Relaxed structures from a DFT study of these cases:
- a Si dangling bond (backed by two N and one O) with added SH near the interface of Si2N2O on Si(001)
- a Si dangling bond (backed by two N and one O) near the interface of Si2N2O on Si(001)

They can include metastable forms and reference structures, such as a clean host or a free molecule. Learned potentials proposed many of the starting structures, and made any amorphous part.

A periodic cell (H8N50O25SSi161, charge +1, net moment 1 μB), relaxed in r2SCAN:
245
Lattice="11.5491 0 0 0 11.5491 0 -0.0578 0.2343 28.0609" pbc="T T T"
O 7.404 7.48 0.103
N 11.31 0.272 0.182
N 3.513 3.403 0.391
Si 9.493 3.905 0.724
Si 6.525 11.465 0.684
Si 1.359 0.386 0.917
Si 5.118 3.721 0.948
Si 5.94 7.603 0.867
Si 1.434 7.793 0.861
Si 9.684 0.103 0.983
Si 10.528 7.815 0.963
Si 2.064 4.052 1.155
Si 1.914 9.835 2.022
Si 5.807 1.807 2.118
Si 9.661 5.879 2.069
Si 5.963 9.625 2.103
Si 5.637 5.71 2.218
Si 9.778 9.668 2.239
Si 9.507 2.065 2.263
Si 1.666 2.123 2.449
Si 1.944 6.018 2.36
Si 3.903 9.761 3.375
Si 3.806 1.919 3.497
Si 7.69 5.815 3.458
Si 7.615 1.986 3.604
Si 11.498 5.799 3.596
Si 7.801 9.613 3.558
Si 0.111 9.757 3.605
Si 3.848 5.934 3.686
Si 11.345 2.055 3.755
Si 3.839 0.045 4.892
Si 3.84 3.89 4.876
Si 7.683 3.939 4.909
Si 7.7 7.707 4.917
Si -0.005 7.781 4.921
Si 3.873 7.901 4.917
Si 7.705 11.572 4.913
Si 11.52 0.08 5.013
Si 11.481 3.968 5.054
Si 1.933 0.073 6.296
Si 5.766 0.06 6.26
Si 1.934 3.897 6.274
Si 5.752 3.942 6.254
Si 9.551 3.94 6.346
Si 1.933 7.789 6.274
Si 5.779 7.807 6.296
Si 9.616 7.759 6.302
Si 9.586 11.596 6.335
Si 5.769 2.011 7.611
Si 1.941 5.831 7.615
Si 5.74 5.849 7.639
Si 1.929 1.997 7.653
Si 9.591 1.996 7.669
Si 9.592 5.849 7.694
Si 1.906 9.7 7.658
Si 5.77 9.724 7.667
Si 9.585 9.681 7.69
Si -0.012 2 8.998
Si 3.855 2.023 8.993
Si 7.665 2.009 9.015
Si 0.014 5.8 8.984
Si 3.828 5.818 9.014
Si 7.654 5.836 9.03
Si -0.012 9.692 9.022
Si 3.837 9.716 9.02
Si 7.665 9.723 9.056
Si 0.007 7.724 10.321
Si 3.827 7.756 10.33
Si -0.012 0.093 10.364
Si 3.841 0.125 10.364
Si 7.665 0.12 10.408
Si -0.002 3.899 10.397
Si 3.821 3.905 10.415
Si 7.666 3.905 10.414
Si 7.649 7.768 10.36
Si 9.618 7.725 11.639
Si 9.62 0.105 11.728
Si 1.919 0.165 11.721
Si 5.724 7.72 11.707
Si 1.919 7.758 11.692
Si 5.732 0.128 11.772
Si 1.897 3.899 11.812
Si 5.737 3.88 11.792
Si 9.617 3.892 11.764
Si 1.905 9.742 12.947
Si 9.626 9.654 12.946
Si 5.694 9.674 12.981
Si 5.751 5.814 13.115
Si 1.923 5.871 13.11
Si 9.576 5.857 13.06
Si 9.658 1.981 13.177
Si 1.891 1.997 13.257
Si 5.721 2.007 13.252
Si 7.667 9.529 14.202
Si 3.77 9.697 14.336
Si 0.004 9.828 14.281
Si 11.498 5.992 14.391
Si 7.734 1.931 14.528
Si 3.85 5.804 14.508
Si 7.68 5.766 14.474
Si -0.029 2.04 14.691
Si 3.788 1.986 14.706
Si 7.644 11.356 15.583
Si 7.595 7.74 15.733
Si 3.776 7.805 15.717
Si -0.02 7.999 15.667
Si 0.001 4.189 15.847
Si 7.819 3.876 15.908
Si 3.792 11.442 15.904
Si 11.433 11.496 15.939
Si 3.806 4.004 16.078
Si 9.557 8.216 16.905
Si 5.835 10.687 16.897
Si 1.857 7.874 17.092
Si 5.647 8.173 17.065
Si 5.887 3.662 17.228
Si 9.352 11.108 17.16
Si 9.739 4.407 17.323
Si 1.802 4.651 17.325
Si 1.822 11.106 17.264
O 9.239 1.01 17.964
N 1.695 6.309 18.028
N 1.905 9.452 17.992
N 9.097 9.581 18.049
N 6.066 2.187 18.264
H 10.092 3.339 18.282
O 5.317 7.267 18.433
O 1.501 3.512 18.486
Si 9.77 6.571 18.458
N 1.928 0.659 18.603
N 6.298 4.69 18.619
Si 6.133 0.488 18.731
N 8.258 7.139 19.082
Si 1.734 2.209 19.411
Si 5.499 5.975 19.425
Si 8.827 1.457 19.457
Si 6.629 3.261 19.504
Si 8.299 8.832 19.48
N 11.022 7.039 19.63
N 4.839 11.192 19.616
Si 3.302 0.338 19.732
Si 1.116 6.558 19.683
Si 1.641 9.464 19.702
N 7.486 0.468 19.866
H 7.915 6.656 19.907
O 6.815 9.375 19.918
N 3.376 2.047 19.955
N 8.231 3.013 19.951
N 4.099 5.136 19.99
O 0.058 9.648 20.02
N 2.11 7.916 20.342
O 10.126 1.166 20.378
N 2.462 10.66 20.642
Si 4.112 3.41 20.655
Si 10.842 8.386 20.717
Si 5.516 9.989 20.748
O 5.704 3.123 20.847
N 1.325 5.319 20.789
O 6.274 6.46 20.832
N 0.813 2.483 20.925
N 9.223 8.759 20.945
Si 2.99 5.466 21.238
N 4.737 8.569 21.429
Si 10.838 2.056 21.534
Si 7.498 0.314 21.581
Si 8.433 3.258 21.668
O 10.048 3.488 21.75
Si 1.325 3.902 21.785
Si 3.091 8.112 21.806
N 3.039 3.868 21.855
N 6.039 11.101 21.992
H 7.695 4.427 22.123
Si 5.919 7.434 22.116
O -0.005 8.176 22.169
Si 2.407 10.77 22.325
N 8.722 10.956 22.324
N 8.046 1.755 22.464
N 3.064 6.564 22.522
Si 8.7 9.273 22.491
O 3.622 11.714 22.719
N 7.176 8.465 22.756
N 2.614 9.248 22.986
N 10.761 1.384 23.126
O 1.101 11.305 23.079
Si 5.147 0.281 23.224
Si 9.145 0.704 23.382
N 5.203 1.986 23.382
H 6.081 2.485 23.427
N 0.823 4.259 23.464
N 5.387 6.372 23.473
H 6.774 8.825 23.623
Si 11.142 8.036 23.735
Si 0.789 1.119 23.888
N 2.221 2.091 23.94
O 7.946 6.047 23.855
N 10.537 6.471 23.914
N 9.779 9.113 23.914
Si 3.793 5.899 23.976
Si 3.898 2.551 24.279
N 3.55 4.238 24.37
Si 11.314 5.084 24.457
Si 1.937 3.644 24.638
Si 6.535 5.961 24.618
Si 2.374 9.154 24.659
Si 9.213 5.931 24.806
N 0.977 8.101 24.787
N 5.387 11.331 24.838
N 8.519 11.563 24.888
N 9.854 4.329 25.011
H 5.276 10.369 25.137
O 6.548 4.461 25.234
Si 9.239 10.041 25.266
O 0.394 1.093 25.441
O 3.871 8.872 25.386
N 3.19 6.522 25.478
O 6.46 7.106 25.783
Si 1.528 6.905 25.905
N 4.115 2.054 25.976
N 0.54 5.568 25.956
H 3.035 11.319 25.954
Si 5.411 0.962 26.087
O 8.122 9.194 26.111
S 1.935 10.578 26.133
N 6.84 1.949 26.167
O 8.941 6.683 26.224
O 10.45 10.545 26.245
N 1.702 3.339 26.326
Si 8.218 0.955 26.37
N 9.704 1.746 26.392
Si 9.727 3.433 26.454
Si 10.95 0.546 26.553
Si 6.867 3.625 26.611
Si 7.734 7.706 26.599
Si 3.671 7.757 26.589
Si 2.972 2.522 27.162
Si 0.772 4.422 27.269
N 8.351 3.922 27.38
N 2.081 7.661 27.361
O 5.424 11.639 27.475
O 5.764 4.229 27.584
H 10.048 8.192 27.618
N 10.782 3.918 27.71
O 4.757 7.919 27.744
O 2.395 1.153 27.867
N 8.114 0.251 28.015

A periodic cell (H8N50O25SSi161), relaxed in r2SCAN:
245
Lattice="11.5491 0 0 0 11.5491 0 -0.0578 0.2343 28.0609" pbc="T T T"
O 7.399 7.484 0.104
N 11.305 0.276 0.183
N 3.509 3.42 0.368
Si 9.486 3.912 0.723
Si 6.515 11.467 0.677
Si 1.353 0.394 0.923
Si 5.115 3.73 0.936
Si 5.94 7.593 0.883
Si 1.427 7.808 0.86
Si 9.675 0.108 0.991
Si 10.523 7.82 0.96
Si 2.063 4.059 1.146
Si 1.908 9.844 2.018
Si 5.8 1.812 2.098
Si 9.656 5.885 2.065
Si 5.958 9.627 2.095
Si 5.636 5.704 2.224
Si 9.769 9.673 2.235
Si 9.5 2.071 2.258
Si 1.941 6.026 2.349
Si 1.655 2.132 2.441
Si 3.898 9.765 3.374
Si 3.799 1.931 3.487
Si 7.689 5.816 3.462
Si 7.605 1.993 3.595
Si 11.496 5.803 3.591
Si 7.795 9.615 3.557
Si 0.103 9.763 3.602
Si 3.84 5.94 3.684
Si 11.337 2.068 3.753
Si 3.833 0.054 4.881
Si 3.835 3.894 4.868
Si 7.68 3.939 4.905
Si 7.694 7.712 4.915
Si -0.009 7.786 4.914
Si 3.87 7.906 4.913
Si 7.698 11.579 4.904
Si 11.513 0.089 5.004
Si 11.475 3.975 5.05
Si 5.746 3.95 6.249
Si 1.927 0.079 6.289
Si 5.76 0.065 6.253
Si 9.58 0.053 6.328
Si 1.929 3.904 6.268
Si 9.546 3.948 6.345
Si 1.929 7.794 6.27
Si 5.774 7.811 6.296
Si 9.612 7.763 6.299
Si 1.925 2.004 7.647
Si 5.766 2.017 7.604
Si 1.939 5.835 7.61
Si 5.736 5.852 7.637
Si 9.588 2.001 7.664
Si 9.586 5.853 7.693
Si 1.901 9.707 7.653
Si 5.765 9.73 7.663
Si 9.58 9.687 7.685
Si -0.015 2.004 8.995
Si 3.851 2.029 8.989
Si 7.661 2.014 9.011
Si 0.012 5.806 8.982
Si 3.822 5.824 9.012
Si 7.65 5.844 9.03
Si -0.016 9.697 9.019
Si 3.831 9.72 9.018
Si 7.66 9.729 9.054
Si 0.005 7.728 10.321
Si 3.824 7.759 10.33
Si -0.014 0.098 10.363
Si 3.839 0.133 10.363
Si 7.663 0.126 10.406
Si -0.003 3.903 10.396
Si 3.82 3.909 10.414
Si 7.664 3.909 10.412
Si 7.645 7.773 10.36
Si 9.614 7.732 11.636
Si 9.617 0.11 11.726
Si 1.916 0.168 11.721
Si 5.719 7.728 11.706
Si 1.917 7.764 11.693
Si 5.729 0.132 11.77
Si 1.896 3.902 11.813
Si 5.736 3.885 11.79
Si 9.615 3.897 11.764
Si 9.626 9.659 12.947
Si 1.905 9.746 12.952
Si 5.692 9.678 12.981
Si 5.749 5.818 13.115
Si 1.923 5.876 13.113
Si 9.577 5.863 13.06
Si 9.659 1.984 13.178
Si 1.891 2 13.259
Si 5.722 2.013 13.254
Si 7.663 9.536 14.197
Si 3.772 9.701 14.337
Si 0.001 9.83 14.28
Si 11.496 5.996 14.39
Si 7.735 1.935 14.527
Si 3.852 5.806 14.507
Si 7.679 5.773 14.472
Si -0.03 2.041 14.691
Si 3.789 1.988 14.705
Si 7.651 11.358 15.585
Si 7.6 7.748 15.732
Si 3.78 7.808 15.72
Si -0.014 8.003 15.669
Si 0.004 4.192 15.847
Si 7.821 3.882 15.906
Si 3.793 11.444 15.908
Si 11.437 11.495 15.945
Si 3.807 4.007 16.079
Si 9.56 8.219 16.904
Si 5.839 10.69 16.893
Si 1.862 7.877 17.088
Si 5.652 8.177 17.063
Si 5.89 3.667 17.222
Si 9.356 11.112 17.155
Si 9.741 4.411 17.321
Si 1.804 4.652 17.321
Si 1.827 11.108 17.261
O 9.243 1.014 17.964
N 1.697 6.31 18.029
N 1.912 9.454 17.995
N 9.104 9.585 18.053
N 6.067 2.189 18.263
H 10.088 3.344 18.285
O 5.322 7.27 18.436
O 1.503 3.514 18.486
Si 9.774 6.575 18.455
N 1.929 0.659 18.607
N 6.3 4.692 18.618
Si 6.134 0.488 18.725
N 8.264 7.142 19.086
Si 1.736 2.21 19.407
Si 5.503 5.977 19.424
Si 8.827 1.46 19.454
Si 6.629 3.263 19.502
Si 8.306 8.836 19.477
N 11.024 7.045 19.633
N 4.84 11.192 19.613
Si 3.304 0.338 19.731
Si 1.118 6.561 19.678
Si 1.647 9.464 19.699
N 7.486 0.471 19.864
H 7.923 6.66 19.913
O 6.822 9.377 19.92
N 3.378 2.048 19.956
N 8.229 3.014 19.953
N 4.102 5.139 19.992
O 0.063 9.653 20.02
N 2.113 7.917 20.345
O 10.124 1.168 20.379
N 2.467 10.658 20.644
Si 4.112 3.412 20.655
Si 10.848 8.392 20.718
Si 5.518 9.989 20.741
O 5.704 3.126 20.846
N 1.324 5.322 20.786
O 6.281 6.454 20.835
N 0.811 2.486 20.922
N 9.228 8.762 20.948
Si 2.989 5.467 21.236
N 4.744 8.563 21.418
Si 10.838 2.061 21.53
Si 7.498 0.315 21.578
Si 8.43 3.257 21.669
O 10.045 3.49 21.751
Si 1.323 3.906 21.781
Si 3.098 8.11 21.806
N 3.036 3.869 21.852
N 6.038 11.101 21.986
H 7.694 4.425 22.128
Si 5.921 7.432 22.114
O 0.003 8.194 22.172
Si 2.422 10.765 22.327
N 8.72 10.957 22.324
N 8.046 1.754 22.466
N 3.062 6.563 22.523
Si 8.702 9.273 22.492
O 3.623 11.734 22.703
N 7.178 8.463 22.757
N 2.654 9.249 22.992
N 10.764 1.382 23.118
O 1.104 11.273 23.085
Si 5.148 0.29 23.214
Si 9.146 0.702 23.382
N 5.192 1.996 23.374
H 6.067 2.498 23.447
N 0.816 4.271 23.458
N 5.383 6.369 23.473
H 6.777 8.82 23.627
Si 11.155 8.062 23.739
Si 0.783 1.097 23.877
N 2.196 2.089 23.934
O 7.948 6.056 23.856
N 10.546 6.495 23.923
N 9.78 9.124 23.918
Si 3.785 5.89 23.976
Si 3.883 2.543 24.278
N 3.535 4.229 24.363
Si 11.317 5.101 24.457
Si 1.921 3.641 24.631
Si 6.534 5.954 24.615
Si 2.417 9.188 24.671
Si 9.216 5.948 24.807
N 0.993 8.15 24.789
N 5.421 11.34 24.819
N 8.528 11.568 24.891
N 9.857 4.344 25.007
H 5.322 10.375 25.111
O 6.55 4.451 25.218
Si 9.228 10.039 25.274
O 0.37 0.952 25.417
O 3.891 8.821 25.407
N 3.172 6.495 25.484
O 6.451 7.087 25.791
Si 1.518 6.934 25.9
N 4.116 2.07 25.971
N 0.538 5.587 25.956
S 2.209 10.826 25.989
Si 5.399 0.964 26.075
O 8.088 9.191 26.09
N 6.832 1.95 26.165
O 8.938 6.694 26.224
N 1.669 3.321 26.315
O 10.423 10.518 26.283
Si 8.214 0.965 26.371
N 9.707 1.755 26.381
Si 9.725 3.444 26.451
Si 10.92 0.525 26.567
Si 6.861 3.626 26.606
Si 3.674 7.706 26.601
Si 7.721 7.705 26.6
H 3.36 10.547 26.606
Si 2.963 2.525 27.154
Si 0.767 4.431 27.265
N 8.347 3.926 27.372
N 2.078 7.694 27.351
O 5.417 11.628 27.458
O 5.764 4.252 27.573
H 10.04 8.196 27.616
N 10.775 3.934 27.706
O 4.751 7.877 27.76
O 2.406 1.165 27.887
N 8.109 0.259 28.008

A periodic cell (H8N50O25SSi161), relaxed in HSE06:
245
Lattice="11.5491 0 0 0 11.5491 0 -0.0578 0.2343 28.0609" pbc="T T T"
O 7.391 7.495 0.097
N 11.306 0.268 0.181
N 3.514 3.404 0.378
Si 9.499 3.91 0.735
Si 6.522 11.475 0.679
Si 1.352 0.385 0.92
Si 5.936 7.59 0.882
Si 1.424 7.797 0.864
Si 9.678 0.109 0.986
Si 5.114 3.716 0.955
Si 10.521 7.815 0.983
Si 2.071 4.046 1.151
Si 1.902 9.836 2.023
Si 5.805 1.805 2.117
Si 9.659 5.878 2.083
Si 5.957 9.628 2.092
Si 5.637 5.701 2.231
Si 9.77 9.677 2.242
Si 9.507 2.066 2.263
Si 1.658 2.12 2.442
Si 1.943 6.016 2.352
Si 3.897 9.764 3.374
Si 3.801 1.923 3.494
Si 7.688 5.812 3.471
Si 7.613 1.99 3.605
Si 11.5 5.798 3.599
Si 7.793 9.614 3.559
Si 0.102 9.759 3.608
Si 3.841 5.938 3.691
Si 11.342 2.063 3.759
Si 3.832 0.048 4.887
Si 3.837 3.89 4.87
Si 7.684 3.936 4.913
Si 7.694 7.71 4.919
Si -0.009 7.782 4.918
Si 3.869 7.905 4.915
Si 7.701 11.575 4.909
Si 11.516 0.085 5.01
Si 11.479 3.969 5.056
Si 1.929 0.075 6.295
Si 5.761 0.062 6.257
Si 1.933 3.899 6.272
Si 5.747 3.946 6.252
Si 1.929 7.792 6.273
Si 5.773 7.809 6.299
Si 9.613 7.76 6.302
Si 9.582 11.598 6.332
Si 9.55 3.944 6.35
Si 5.766 2.014 7.607
Si 1.94 5.832 7.611
Si 5.737 5.849 7.639
Si 1.927 2.001 7.651
Si 9.589 1.997 7.667
Si 9.587 5.851 7.696
Si 1.901 9.704 7.657
Si 5.765 9.727 7.666
Si 9.581 9.683 7.688
Si -0.014 2.001 8.997
Si 3.852 2.026 8.992
Si 7.662 2.011 9.013
Si 0.013 5.803 8.983
Si 3.823 5.821 9.013
Si 7.65 5.841 9.031
Si -0.016 9.694 9.022
Si 3.832 9.719 9.02
Si 7.661 9.726 9.056
Si 0.006 7.724 10.322
Si 3.824 7.757 10.33
Si -0.014 0.095 10.365
Si 3.84 0.13 10.364
Si 7.663 0.123 10.408
Si -0.003 3.901 10.398
Si 3.819 3.907 10.415
Si 7.664 3.906 10.414
Si 7.645 7.77 10.361
Si 9.616 7.729 11.636
Si 9.617 0.107 11.727
Si 1.916 0.165 11.722
Si 5.718 7.728 11.705
Si 1.917 7.76 11.693
Si 5.729 0.131 11.771
Si 1.896 3.899 11.814
Si 5.735 3.883 11.791
Si 9.615 3.894 11.765
Si 9.627 9.656 12.947
Si 1.907 9.743 12.952
Si 5.691 9.677 12.982
Si 5.747 5.82 13.111
Si 1.922 5.873 13.113
Si 9.577 5.861 13.06
Si 9.659 1.981 13.179
Si 1.889 1.996 13.259
Si 5.72 2.011 13.253
Si 7.664 9.536 14.194
Si 3.772 9.697 14.338
Si 0.003 9.828 14.28
Si 11.496 5.995 14.391
Si 7.733 1.936 14.525
Si 3.851 5.805 14.505
Si 7.675 5.776 14.466
Si -0.031 2.037 14.692
Si 3.787 1.983 14.704
Si 7.649 11.357 15.582
Si 3.776 7.805 15.721
Si 7.599 7.751 15.727
Si -0.015 8.003 15.67
Si 0.001 4.19 15.846
Si 7.814 3.887 15.899
Si 3.791 11.437 15.908
Si 11.438 11.49 15.946
Si 3.805 4.003 16.073
Si 9.556 8.225 16.904
Si 5.839 10.682 16.892
Si 1.858 7.871 17.092
Si 5.654 8.171 17.058
Si 5.888 3.658 17.222
Si 9.354 11.11 17.152
Si 9.731 4.421 17.308
Si 1.803 4.647 17.32
Si 1.83 11.099 17.268
O 9.242 1.004 17.968
N 1.696 6.305 18.028
N 1.913 9.447 17.998
N 9.104 9.586 18.047
N 6.066 2.183 18.26
H 10.055 3.352 18.274
O 5.331 7.254 18.423
O 1.51 3.499 18.476
Si 9.775 6.582 18.451
N 1.939 0.65 18.614
N 6.296 4.679 18.617
Si 6.135 0.484 18.725
N 8.268 7.149 19.083
Si 1.742 2.205 19.41
Si 5.503 5.968 19.419
Si 8.824 1.454 19.454
Si 6.626 3.251 19.5
Si 8.311 8.841 19.472
N 11.027 7.041 19.629
N 4.845 11.19 19.613
Si 3.308 0.332 19.735
Si 1.12 6.557 19.678
Si 1.655 9.457 19.703
N 7.483 0.471 19.865
N 8.229 3.008 19.948
H 7.914 6.668 19.903
O 6.829 9.383 19.918
N 3.378 2.042 19.962
N 4.104 5.13 19.99
O 0.075 9.645 20.029
N 2.117 7.909 20.346
O 10.122 1.169 20.377
N 2.483 10.646 20.649
Si 4.113 3.411 20.652
Si 10.852 8.386 20.715
Si 5.527 9.992 20.744
O 5.703 3.12 20.843
N 1.33 5.317 20.785
O 6.275 6.452 20.827
N 0.812 2.488 20.919
N 9.236 8.77 20.94
Si 2.992 5.466 21.231
N 4.75 8.566 21.418
Si 10.838 2.06 21.526
Si 7.5 0.314 21.578
Si 8.432 3.248 21.661
O 10.044 3.485 21.744
Si 1.327 3.903 21.784
Si 3.105 8.112 21.803
N 3.04 3.87 21.852
N 6.04 11.104 21.989
H 7.695 4.415 22.123
Si 5.922 7.428 22.108
O -0.007 8.176 22.172
Si 2.431 10.76 22.332
N 8.717 10.954 22.327
N 8.052 1.749 22.461
N 3.08 6.562 22.514
Si 8.705 9.271 22.485
N 7.185 8.454 22.746
O 3.63 11.726 22.717
N 2.654 9.241 22.996
N 10.767 1.378 23.109
O 1.114 11.282 23.076
Si 5.153 0.291 23.222
Si 9.152 0.701 23.376
N 5.192 1.995 23.384
H 6.063 2.501 23.446
N 0.814 4.27 23.458
N 5.389 6.37 23.475
H 6.789 8.804 23.618
Si 11.151 8.059 23.74
Si 0.786 1.1 23.871
N 2.195 2.098 23.933
O 7.953 6.045 23.865
N 10.546 6.495 23.944
N 9.78 9.126 23.912
Si 3.79 5.891 23.972
Si 3.879 2.544 24.281
N 3.534 4.233 24.365
Si 11.319 5.099 24.463
Si 1.922 3.648 24.635
Si 6.539 5.965 24.622
Si 2.411 9.182 24.675
Si 9.217 5.945 24.821
N 0.989 8.146 24.789
N 5.432 11.347 24.826
N 8.542 11.58 24.892
N 9.863 4.347 25.023
H 5.319 10.387 25.123
O 6.552 4.475 25.252
Si 9.234 10.047 25.268
O 0.36 0.96 25.407
O 3.88 8.836 25.428
N 3.174 6.51 25.472
O 6.457 7.114 25.778
Si 1.52 6.931 25.895
N 4.117 2.072 25.971
N 0.558 5.572 25.952
S 2.19 10.826 25.974
Si 5.41 0.977 26.075
O 8.104 9.197 26.089
N 6.842 1.961 26.168
O 8.931 6.696 26.231
N 1.676 3.315 26.319
O 10.427 10.522 26.277
Si 8.221 0.971 26.375
N 9.712 1.759 26.394
Si 9.733 3.447 26.464
Si 10.921 0.526 26.564
Si 6.873 3.632 26.623
Si 3.666 7.709 26.605
Si 7.723 7.717 26.597
H 3.346 10.568 26.583
Si 2.965 2.517 27.158
Si 0.777 4.424 27.267
N 8.359 3.926 27.388
N 2.071 7.688 27.351
O 5.426 11.65 27.462
O 5.781 4.233 27.605
H 10.035 8.18 27.639
N 10.784 3.94 27.715
O 4.741 7.854 27.767
O 2.401 1.157 27.884
N 8.113 0.264 28.01
